First-principles data

| compound | symmetry | system | theory | remark | result |
|---|---|---|---|---|---|
| baddeleyite (zirconium oxide) | - | Ge_Zr–Ge_Zr complex, charge -2, atom: Ge with 3 O at 1.93 to 2.03 Å, part of the defect | DFT-r2SCAN | - | QTAIM atomic charge of Ge in the ground state 1.41 e |
| bare Ge(100), with buckled dimers (p(2×2)) | - | surface Ge atom (bonded to 3 Ge, and to Cl of the adsorbate; 0.4 Å below the adsorbate-free surface's top heavy atom) beside reacted GeCl4 (split into Cl2Ge (on Ge) and 2 × Cl (on Ge)), coverage 0.78 per nm² | r²SCAN on r²SCAN+rVV10 geometries | other products may be lower | Q_Bader of Ge (ground state) 0.41 e; QTAIM charge of Ge in the presence of the core hole, including the hole's charge 0.18 e |
| rutile GeO2 | P42/mnm | vacancy of O next to interstitial H, charge +1, atom: Ge with 5 O at 1.79 to 1.86 Å, 2.1 Å from the defect | DFT-r2SCAN | the H fills the vacancy | QTAIM atomic charge of Ge in the ground state 2.50 e; Δq_Bader(Ge) relative to the pristine bulk -0.08 e |
| dimerized (100) surface of Si0.5Ge0.5 with (2×1) periodicity and one hydrogen atom adsorbed on each dimer atom | - | surface Ge atom (bonded to H and 2 Ge, and to S of the adsorbate; 0.1 Å above the adsorbate-free surface's top heavy atom) beside adsorbed atomic S, adsorption density 0.82 nm⁻² | r²SCAN on r²SCAN+rVV10 geometries | one random arrangement of the alloy; a bond of the surface opens | Q_Bader of Ge (ground state) 0.64 e; QTAIM charge of Ge in the presence of the core hole, including the hole's charge 0.42 e |
| germanium interstitial in amorphous Zr2Al2O7 | - | in the 0 charge state, mean over the most stable site of each cell | DFT-r2SCAN | a learned potential made the glass | Bader charge of Ge 0.48 e; N↑ − N↓ 0.0 Bohr magnetons |
| germanium interstitial in amorphous La2O3 | - | in the +3 charge state, mean over the most stable site of each cell | DFT-r2SCAN | a learned potential made the glass; an electronic state is unsure | Bader charge of Ge 1.69 e; N↑ − N↓ 1 Bohr magnetons |
| Ge on Zr's site in amorphous ZrB2 | - | mean over sites | DFT-r2SCAN | a learned potential made the glass | Bader charge of Ge -0.03 e; VB(Ge) 16.6 Å^3; Ge magmom 0 Bohr magnetons; nearest-neighbour distance from Ge 2.19 Å |
| bare Pd(111) | - | Ge atom (in GeH; bonded to H, and to 3 Pd of the surface) of reacted GeH4 (split into GeH (on Pd) and 3 × H (on Pd)), coverage 0.95 per nm² | r²SCAN on r²SCAN+rVV10 geometries | other products may be lower | Q_Bader of Ge (ground state) 0.82 e; QTAIM charge of Ge in the presence of the core hole, including the hole's charge 0.52 e; adsorbate's uptake of Bader electrons in response to core ionisation (overstates the charge transfer) 1.23 |